Al0.25Ga0.75P/ZnS0.5Se0.5 on AlP(110)
functional: HSE06+SOC
valence-band offset (Al0.25Ga0.75P minus ZnS0.5Se0.5): 0.511 eV
calculated band gap Eg of Al0.25Ga0.75P: 2.23 eV
calculated band gap Eg of ZnS0.5Se0.5: 2.78 eV

Ge/AlAs0.1875P0.5625Sb0.25 on GaAs(110)
functional: HSE06+SOC
valence-band offset (Ge minus AlAs0.1875P0.5625Sb0.25): 0.989 eV
calculated band gap Eg of Ge: 0.711 eV
calculated band gap Eg of AlAs0.1875P0.5625Sb0.25: 1.52 eV

strontium hafnate/barium stannate interface (substrate: BaSnO3(001))
functional: a dielectric-dependent hybrid+SOC
valence-band offset (SrHfO3 minus BaSnO3): 0.0251 eV
calculated band gap Eg of SrHfO3: 6.39 eV
calculated band gap Eg of BaSnO3: 3.04 eV

SrTi0.75Ge0.25O3/potassium niobate interface (substrate: SrTiO3(001))
functional: a dielectric-dependent hybrid+SOC
valence-band offset (SrTi0.75Ge0.25O3 minus KNbO3): 0.223 eV
calculated band gap Eg of SrTi0.75Ge0.25O3: 3.57 eV
calculated band gap Eg of KNbO3: 2.98 eV

Zn0.625Cd0.375S0.5625Se0.4375/AlAsP (P content 31.25%) interface (substrate: GaAs(110))
functional: HSE06+SOC
valence-band offset (Zn0.625Cd0.375S0.5625Se0.4375 minus AlAs0.6875P0.3125): -0.660 eV
calculated band gap Eg of Zn0.625Cd0.375S0.5625Se0.4375: 2.27 eV
calculated band gap Eg of AlAs0.6875P0.3125: 1.98 eV

indium arsenide/In0.75Al0.25As0.875Sb0.125 interface (substrate: InAs(001))
functional: HSE06+SOC
valence-band offset (InAs minus In0.75Al0.25As0.875Sb0.125): -0.0488 eV
calculated band gap Eg of InAs: 0.300 eV
calculated band gap Eg of In0.75Al0.25As0.875Sb0.125: 0.552 eV

ZnMgSe (Zn content 75%)/germanium interface (substrate: Ge(110))
functional: HSE06+SOC
valence-band offset (Zn0.75Mg0.25Se minus Ge): -1.71 eV
calculated band gap Eg of Zn0.75Mg0.25Se: 2.55 eV
calculated band gap Eg of Ge: 0.716 eV

AlGaAs (Al content 37.5%)/zinc selenide interface (substrate: GaAs(110))
functional: HSE06+SOC
valence-band offset (Al0.375Ga0.625As minus ZnSe): 0.809 eV
calculated band gap Eg of Al0.375Ga0.625As: 1.81 eV
calculated band gap Eg of ZnSe: 2.32 eV

indium phosphide/GaPSb (Sb content 62.5%) interface (substrate: InP(001))
functional: HSE06+SOC
valence-band offset (InP minus GaP0.375Sb0.625): -0.812 eV
calculated band gap Eg of InP: 1.38 eV

In0.1875Al0.6875Ga0.125N/In0.0625Al0.625Ga0.3125N interface (substrate: GaN(10−10))
functional: HSE06+SOC
remark: this method failed a lab check: barrier for holes
valence-band offset (In0.1875Al0.6875Ga0.125N minus In0.0625Al0.625Ga0.3125N): -0.00396 eV

lanthanum scandate/BaZr0.5Sn0.5O3 interface (substrate: BaZr0.5Sn0.5O3(001))
functional: a dielectric-dependent hybrid+SOC
valence-band offset (LaScO3 minus BaZr0.5Sn0.5O3): 0.459 eV
calculated band gap Eg of LaScO3: 5.96 eV
calculated band gap Eg of BaZr0.5Sn0.5O3: 6.44 eV

sodium tantalate/Ca0.5Pb0.5Hf0.25Ge0.75O3 interface (substrate: LaGaO3(001))
functional: a dielectric-dependent hybrid+SOC
valence-band offset (NaTaO3 minus Ca0.5Pb0.5Hf0.25Ge0.75O3): -1.43 eV
calculated band gap Eg of NaTaO3: 4.48 eV
calculated band gap Eg of Ca0.5Pb0.5Hf0.25Ge0.75O3: 3.51 eV

HgCdS (Hg content 25%)/indium phosphide interface (substrate: InP(110))
functional: HSE06+SOC
valence-band offset (Hg0.25Cd0.75S minus InP): -0.709 eV
calculated band gap Eg of Hg0.25Cd0.75S: 1.60 eV
calculated band gap Eg of InP: 1.38 eV

strontium zirconate/BaHf0.5Sn0.5O3 interface (substrate: SrZrO3(001))
functional: a dielectric-dependent hybrid+SOC
valence-band offset (SrZrO3 minus BaHf0.5Sn0.5O3): 0.0193 eV
calculated band gap Eg of SrZrO3: 5.93 eV
calculated band gap Eg of BaHf0.5Sn0.5O3: 6.64 eV

germanium/InGaP (In content 50%) interface (substrate: GaAs(110))
functional: HSE06+SOC
valence-band offset (Ge minus In0.5Ga0.5P): 1.00 eV
calculated band gap Eg of Ge: 0.711 eV
calculated band gap Eg of In0.5Ga0.5P: 1.95 eV

ZnO/Mg0.375Zn0.625O on ZnO(0001)
functional: HSE06+SOC
remark: this method failed a lab check: barrier for holes
valence-band offset (ZnO minus Mg0.375Zn0.625O): 0.360 eV

gallium arsenide/In0.4375Al0.4375Ga0.125P interface (substrate: GaAs(001))
functional: HSE06+SOC
valence-band offset (GaAs minus In0.4375Al0.4375Ga0.125P): 0.724 eV
calculated band gap Eg of GaAs: 1.30 eV

Ca0.5Pb0.5SnO3/KTaO3 on SrSnO3(001)
functional: a dielectric-dependent hybrid+SOC
valence-band offset (Ca0.5Pb0.5SnO3 minus KTaO3): 0.619 eV
calculated band gap Eg of Ca0.5Pb0.5SnO3: 3.27 eV
calculated band gap Eg of KTaO3: 3.66 eV

CaSn0.5Ti0.5O3/Ca0.5Pb0.5Sn0.5Ti0.5O3 interface (substrate: SrTiO3(001))
functional: a dielectric-dependent hybrid+SOC
valence-band offset (CaSn0.5Ti0.5O3 minus Ca0.5Pb0.5Sn0.5Ti0.5O3): -1.58 eV
calculated band gap Eg of CaSn0.5Ti0.5O3: 5.27 eV
calculated band gap Eg of Ca0.5Pb0.5Sn0.5Ti0.5O3: 3.42 eV

β-AlGaO3/β-(Al0.375Ga0.625)2O3 interface (substrate: β-Ga2O3(010))
functional: a dielectric-dependent hybrid+SOC
remark: this method failed a lab check: barrier for holes
valence-band offset (β-AlGaO3 minus β-(Al0.375Ga0.625)2O3): -0.0168 eV

strontium hafnate/BiSc0.25Lu0.75O3 interface (substrate: BiSc0.25Lu0.75O3(001))
functional: a dielectric-dependent hybrid+SOC
valence-band offset (SrHfO3 minus BiSc0.25Lu0.75O3): -1.21 eV
calculated band gap Eg of SrHfO3: 6.39 eV
calculated band gap Eg of BiSc0.25Lu0.75O3: 3.55 eV

β-Al0.25In0.25Ga1.5O3/β-(Al0.125Ga0.875)2O3 interface (substrate: β-Ga2O3(001))
functional: a dielectric-dependent hybrid+SOC
remark: this method failed a lab check: barrier for holes
valence-band offset (β-Al0.25In0.25Ga1.5O3 minus β-(Al0.125Ga0.875)2O3): 4.5e-05 eV

indium phosphide/cadmium sulfide interface (substrate: AlP0.5Sb0.5(110))
functional: HSE06+SOC
valence-band offset (InP minus CdS): 0.963 eV
calculated band gap Eg of InP: 1.42 eV
calculated band gap Eg of CdS: 2.10 eV
experimental value: the interface of InP with CdS: valence band offset = 0.77 eV (InP's edge is the higher, (110) face, crystalline CdS on InP(110), photoemission)

In0.0625Al0.9375N/GaN on GaN(0001)
functional: HSE06+SOC
remark: this method failed a lab check: barrier for holes
valence-band offset (In0.0625Al0.9375N minus GaN): -0.521 eV